Calculated properties

Calculations on zirconium incorporated on the tantalum sublattice in tetragonal Mo<sub>3</sub>Ta [P4/nmm] (1 in 8) with PBEsol yield a ΔE<sub>sub</sub> of 0.35 eV.
Calculations on barium incorporated on the strontium sublattice in antiferrodistortive STO (1 in 8) with MACE-MPA-0+D3(BJ) (machine-learned potential) yield a ΔE<sub>sub</sub> of 0.45 eV.
Calculations on tin incorporated on the indium sublattice (next to 3 As and 1 Sb) in monoclinic Al<sub>2</sub>InAs<sub>2</sub>Sb [Pm] (1 in 4) with LDA (remark: doubtful: it includes the strain energy of another functional's geometry) yield a ΔE<sub>sub</sub> of 0.86 eV.
With r2SCAN+D3(BJ), we obtain for gallium incorporated on the cadmium sublattice (site 4 of 5) in monoclinic ordered Cd<sub>0.875</sub>Hg<sub>0.125</sub>S<sub>0.875</sub>Se<sub>0.125</sub> [Cm] (1 in 14) a ΔE<sub>sub</sub> of 0.91 eV.
With SevenNet-0 (machine-learned potential), we obtain for Pd substituting for Fe (4-fold site) in Fe5B2Si [Fmmm] (1 in 20) a ΔE<sub>sub</sub> of 1.45 eV.
Calculations on antimony incorporated on the nitrogen sublattice (site 1 of 6) in orthorhombic AlInSc<sub>4</sub>N<sub>6</sub> [Pmm2] (1 in 24) with r²SCAN yield a ΔE<sub>sub</sub> of 7.46 eV.
With PET-OMat-S (machine-learned potential), we obtain for Ni substituting for Cr in EuCr2As2 [Immm] (1 in 16) a ΔE<sub>sub</sub> of -0.79 eV.
Calculations on indium incorporated on the magnesium sublattice in tetragonal ZrHf<sub>2</sub>Mg [P4mm] (1 in 9) with r²SCAN yield a ΔE<sub>sub</sub> of -1.08 eV.
With PBEsol, we obtain for antimony incorporated on the arsenic sublattice in orthorhombic In<sub>3</sub>AsSSe<sub>2</sub> [Pmn2<sub>1</sub>] (1 in 4) a ΔE<sub>sub</sub> of 0.51 eV.
With BEEF-vdW, we obtain for zinc incorporated on the aluminum sublattice (next to 6 Al, 3 Cu and 3 Ti) in trigonal AlCuTi<sub>2</sub> [P3m1] (1 in 8) (remark: doubtful: it includes the strain energy of another functional's geometry) a ΔE<sub>sub</sub> of 0.41 eV.
Calculations on Mn substituting for Ru in Na4RuH6 [R-3c] (1 in 4) with MACE-MPA-0+D3(BJ) (machine-learned potential) yield a ΔE<sub>sub</sub> of 1.52 eV.
Calculations on gold incorporated on the platinum sublattice (site 2 of 2) in rhombohedral Al<sub>9</sub>Cu<sub>4</sub>Pt<sub>2</sub> [R3] (1 in 4) with WC (remark: doubtful: it includes the strain energy of another functional's geometry) yield a ΔE<sub>sub</sub> of 1.81 eV.
With r²SCAN, we obtain for Fe substituting for Co (site 2 of 2) in RhCo2Ni3Al6 [Amm2] (1 in 4) a ΔE<sub>sub</sub> of 0.53 eV.
Calculations on Sn substituting for Hg in cinnabar-type HgSe [P3221] (1 in 12) with vdW-DF3-opt2 (remark: doubtful: it includes the strain energy of another functional's geometry) yield a ΔE<sub>sub</sub> of -0.24 eV.
With MACE-MPA-0 (machine-learned potential), we obtain for chlorine incorporated on the selenium sublattice (site 1 of 2) in triclinic Pb<sub>7</sub>S<sub>2</sub>Se<sub>3</sub>Te<sub>2</sub> [P-1] (1 in 6) a ΔE<sub>sub</sub> of -0.64 eV.
With HSE06, we obtain for sodium incorporated on the rubidium sublattice in orthorhombic MnRb<sub>2</sub>Se<sub>2</sub> [Ibam] (1 in 12) (remark: not the ground state) a ΔE<sub>sub</sub> of 0.52 eV.
With HSE06, we obtain for barium incorporated on the strontium sublattice (site 2 of 4) in triclinic ordered Sr<sub>0.7</sub>Ca<sub>0.3</sub> [P-1] (1 in 21) a ΔE<sub>sub</sub> of 0.03 eV.
Calculations on bismuth incorporated on the tin sublattice in cubic SnAuZr<sub>6</sub> [Pm-3] (1 in 4) with optB88-vdW (remark: doubtful: it includes the strain energy of another functional's geometry) yield a ΔE<sub>sub</sub> of 0.68 eV.
Calculations on Cd substituting for Sc (4-fold site) in CaMgSc4O8 [R3m] (1 in 16) with r²SCAN yield a ΔE<sub>sub</sub> of 7.87 eV.
Calculations on gallium incorporated on the indium sublattice (site 2 of 3) in monoclinic ordered In<sub>0.6</sub>Al<sub>0.4</sub>P<sub>0.2</sub>Sb<sub>0.8</sub> [Cm] (1 in 9) with SevenNet-l3i5 (machine-learned potential) yield a ΔE<sub>sub</sub> of -0.08 eV.
Calculations on Au substituting for Pd (12-fold site) in LaPd8Cu4 [C2/m] (1 in 16) with PET-OMAD-S (machine-learned potential) yield a ΔE<sub>sub</sub> of -0.17 eV.
With HSE06+D3(BJ), we obtain for lutetium incorporated on the hafnium sublattice in trigonal VHfS<sub>4</sub> [P-3m1] (1 in 6) (remark: doubtful: it includes the strain energy of another functional's geometry) a ΔE<sub>sub</sub> of 1.03 eV.
Calculations on Ba substituting for K (14-fold site) in K5PdO2I [P4/mmm] (1 in 20) with HSE06 yield a ΔE<sub>sub</sub> of -0.53 eV.
With PBEsol, we obtain for copper incorporated on the gold sublattice in tetragonal AuLa<sub>2</sub>Ge [P4/mmm] (1 in 8) a ΔE<sub>sub</sub> of 1.35 eV.